rVV10 gives a free-standing 2D crystal of BiSb₃Se₄Te₂ [Cm] (3 monolayers) (remark: doubtful) an IP of 5.43 eV.